Simulation summary

[r2SCAN+rVV10//rev-vdW-DF2] adsorbed cyclo[C(C(CH2)2)CH(O)CHC(CH2)CHCH] on the Ru(0001) surface (remark: the same calculation in rev-vdW-DF2 missed its lab check): formation energy (against CH4(g), H2O(g) and H2(g)) = 7.98 eV
[HSE06] N_O in amorphous In-Ga-Zn-O (In:Ga:Zn = 1:3:2), on O site, pre-defect bond distances 1.82 Å to Ga and 1.99/2.00/2.02 Å to Zn, EC − EF = 0, w.r.t. ½N2 and ½O2 (remark: a learned potential made the glass; not checked against measurements, and a related check on crystals missed; a single hole may be bound too weakly; one site in one model): formation energy (charge 0) = 5.01 eV
[rev-vdW-DF2] MoNCl3 adsorbed on Mo/N-terminated β-Mo2N(001) (remark: this method missed its lab check): formation energy (against Mo(s), HCl(g), NH3(g) and H2(g)) = -5.09 eV
[r2SCAN+rVV10//rev-vdW-DF2] Ti(N(CH3)2)2(C2H4)Cl adsorbed on Al-terminated Al3Ti(110) (remark: the same calculation in rev-vdW-DF2 missed its lab check): formation energy (against Ti(s), CH4(g), NH3(g), HCl(g) and H2(g)) = 1.79 eV
[HSE06 (relaxed in HSE06)] F on O's site in amorphous In-Ga-Zn oxide (In:Ga:Zn = 1:3:6), at an O site originally bonded to Ga at 1.82 Å, Ga at 1.83 Å, Zn at 1.98 Å, Fermi level at the conduction band minimum, against ½F2 and ½O2 (remark: a learned potential made the glass; not checked against measurements; one site in one model; the ion has left its site, so it's more like an interstitial near a neutral vacancy): formation energy (charge -1) = 0.38 eV
[RPBE//rev-vdW-DF2] Co(C2H4)Cl(ads) on Co(0001) (remark: the same calculation in rev-vdW-DF2 missed its lab check): formation energy (against Co(s), CH4(g), HCl(g) and H2(g)) = 1.96 eV
[r2SCAN+rVV10//rev-vdW-DF2] TaCp(CO) adsorbed on Si-terminated TaSi2(10-12) (remark: the same calculation in rev-vdW-DF2 missed its lab check; the surface itself rearranges): formation energy (against Ta(s), CH4(g), H2O(g) and H2(g)) = 5.73 eV
[r2SCAN] vacant N site near the junction of Si2N2O with the (001) surface of Si, 0.7 Å deep in amorphous Si2N2O measured from interface 2, site bonded to 3 Si atoms, Fermi level at the VBM of Si, N2 molecules as reservoir (remark: one site in one model; the defect moves or rebonds away from this site; not checked against measurements): formation energy (charge +1) = 1.12 eV, formation energy (charge 0) = 2.04 eV, formation energy (charge -1) = 2.82 eV
[RPBE//rev-vdW-DF2] HCO adsorbed on Rh(111) (remark: the same calculation in rev-vdW-DF2 missed its lab check; some starts fell apart, so it may be short-lived): formation energy (against CH4(g), H2O(g) and H2(g)) = 1.91 eV
[HSE06] hydrogen interstitial close to the amorphous SiO2/amorphous InGaZnO4 interface, site in a-SiO2 at 5.7 Å from interface no. 1, bound to 1 O in the +1 state and to 1 Si in the -1 state, Fermi energy at the a-InGaZnO4 valence band edge, vs. H2 molecules (remark: one site in one model; not checked against measurements): formation energy (charge 0) = 2.28 eV
[RPBE//rev-vdW-DF2] atomic H adsorbed on Co/Si-terminated CoSi(100) (remark: the same calculation in rev-vdW-DF2 missed its lab check): formation energy (against H2(g)) = -0.12 eV
[RPBE//rev-vdW-DF2] CH3C(CH2)(CH3)NH2(ads) on Ir(111) (remark: the same calculation in rev-vdW-DF2 missed its lab check): formation energy (against CH4(g), NH3(g) and H2(g)) = 3.33 eV
[r2SCAN] O2 interstitial in melt-quenched amorphous InGaZnO4 (quench rate: 270 K/ps), for EF at the CB minimum and a reservoir of O2 gas, at the edge of a void where it settles at charge 0 as triplet O2, one O having zero metal coordination and its partner attached to In at 2.59 Å (remark: a learned potential made the glass; not checked against measurements, and a related check on crystals missed; without dispersion; one site in one model): formation energy (charge 0) = 0.11 eV, formation energy (charge -1) = -0.72 eV
[HISS] interstitial O in amorphous In-Ga-Zn oxide (In:Ga:Zn = 5:1:3), at a site where it rests at charge 0 as a peroxide ion, with O bonded to Ga at 1.87 Å, In at 2.20 Å, and O bonded to Zn at 1.98 Å, Zn at 2.07 Å, Fermi level at the conduction band minimum, against ½O2 (remark: a learned potential made the glass; not checked against measurements, and a related check on crystals missed; a single hole may be bound too weakly; one site in one model): formation energy (charge -1) = 0.43 eV
[HSE06] interstitial O in amorphous In-Zn oxide (In:Zn = 5:1), at a site where it rests at charge 0 as a peroxide ion, with O bonded to In at 2.13 Å, In at 2.21 Å, and O bonded to In at 2.14 Å, In at 2.33 Å, In at 2.63 Å, Fermi level at the conduction band minimum, against ½O2 (remark: a learned potential made the glass; not checked against measurements, and a related check on crystals missed; a single hole may be bound too weakly; one site in one model): formation energy (charge -1) = 1.06 eV
[optB88-vdW//rev-vdW-DF2] CNH adsorbed on Si-terminated ZrSi2(021) (axes c < a < b) (remark: the same calculation in rev-vdW-DF2 missed its lab check): formation energy (against CH4(g), NH3(g) and H2(g)) = 1.73 eV
[r2SCAN+rVV10//rev-vdW-DF2] SiIN(C(CH3)(NCH3))(CH3) adsorbate on Ni–Si-terminated NiSi(111) (remark: the same calculation in rev-vdW-DF2 missed its lab check): formation energy (against CH4(g), NH3(g), SiH4(g), HI(g) and H2(g)) = 1.53 eV
[HSE06] F on O's site in amorphous In-Ga-Zn oxide (In:Ga:Zn = 2:2:1), at an O site originally bonded to In at 2.04 Å, In at 2.06 Å, In at 2.07 Å, Fermi level at the conduction band minimum, against ½F2 and ½O2 (remark: a learned potential made the glass; not checked against measurements; one site in one model): formation energy (charge +1) = -0.89 eV, formation energy (charge -1) = 0.48 eV
[RPBE//rev-vdW-DF2] Si2 on the mixed aluminum/cobalt-terminated CoAl (110) surface (remark: the same calculation in rev-vdW-DF2 missed its lab check): formation energy (against SiH4(g) and H2(g)) = -0.83 eV
[HSE06] O vacancy occupied by a single H atom in amorphous In-Ga-Zn-O (In:Ga:Zn = 4:1:1), site average, EF at the conduction-band edge, referenced to ½O2 and ½H2 (remark: a learned potential made the glass; not checked against measurements; some of its traps are shallow in r2SCAN, and may ionise in a larger cell): formation energy (charge -1) = 4.89 eV
[RPBE//rev-vdW-DF2] NH adsorbed on Si-terminated Mo3Si(110) (remark: the same calculation in rev-vdW-DF2 missed its lab check): formation energy (against NH3(g) and H2(g)) = 0.12 eV
[rev-vdW-DF2] CH2CH2I(ads) on W(110) (remark: this method missed its lab check; some starts fell apart, so it may be short-lived): formation energy (against CH4(g), HI(g) and H2(g)) = 0.05 eV
[rev-vdW-DF2] CH3CHCHCH adsorbed on Si-terminated PtSi(011) (axes b < a < c) (remark: this method missed its lab check): formation energy (against CH4(g) and H2(g)) = 2.57 eV
[HISS] F_O in amorphous In-Ga-Zn-O (In:Ga:Zn = 2:1:1), on O site, pre-defect bond distances 1.94 Å to Zn and 2.12/2.14/2.19 Å to In, EC − EF = 0, w.r.t. ½F2 and ½O2 (remark: a learned potential made the glass; not checked against measurements; one site in one model): formation energy (charge +1) = -0.22 eV
[HSE06] V_O centre in the near-interface region of the SiO2/4H-SiC(11-20) system, 2.0 Å into the amorphous SiO2 from interface 1, at a site bonded to 2 Si, Fermi level at the VBM of 4H-SiC, against O2 molecules (remark: one site in one model; not checked against measurements): formation energy (charge +2) = 5.40 eV, formation energy (charge +1) = 5.47 eV, formation energy (charge 0) = 5.43 eV
[RPBE//rev-vdW-DF2] CH3NC(CH3)(O)NCH3 adsorbed on Ni(111) (remark: the same calculation in rev-vdW-DF2 missed its lab check): formation energy (against CH4(g), NH3(g), H2O(g) and H2(g)) = 7.22 eV
[HSE06] an interstitial N2 molecule in amorphous In-Ga-Zn oxide (In:Ga:Zn = 1:1:4), at a site beside a void where it rests at charge 0 as an N2 molecule, with N bonded to Zn at 2.44 Å, and N bonded to no metal, Fermi level at the conduction band minimum, against N2 gas (remark: a learned potential made the glass; not checked against measurements; without dispersion; one site in one model): formation energy (charge 0) = 1.74 eV
[RPBE//rev-vdW-DF2] surface-bound CH3CH2CH on aluminum-terminated RuAl(100) (remark: the same calculation in rev-vdW-DF2 missed its lab check): formation energy (against CH4(g) and H2(g)) = 3.07 eV
[HISS] a-Ga-Zn-O (Ga:Zn = 1:5) containing an F_i defect, fluoride site at q = -1, F–Zn bond lengths 2.00, 2.14 and 2.37 Å, EF at the CBM, referenced to ½F2 (remark: a learned potential made the glass; not checked against measurements; one site in one model): formation energy (charge -1) = -3.84 eV
[HSE06] F_O in amorphous In-Ga oxide (In:Ga = 1:5), O site, originally CN = 3 with r(O–Ga) = 1.84, 1.87 Å and r(O–In) = 2.09 Å, EC − EF = 0, w.r.t. ½F2 and ½O2 (remark: a learned potential made the glass; not checked against measurements; one site in one model; includes a lasting rearrangement of the glass): formation energy (charge +1) = -0.32 eV
[rev-vdW-DF2] cyclo[CH(Si)CHCHCHCH] adsorbed on Co/Si-terminated CoSi2(110) (remark: this method missed its lab check): formation energy (against SiH4(g), CH4(g) and H2(g)) = 4.76 eV
[HSE06 (relaxed in HSE06)] (N2)_i in amorphous In–Ga–Zn–O (In:Ga:Zn = 2:3:1), relative to N2 gas with EF at the conduction band minimum, for a void-adjacent site whose q = 0 configuration is molecular N2 with neither N metal-bound (remark: a learned potential made the glass; not checked against measurements; without dispersion; one site in one model): formation energy (charge 0) = 1.69 eV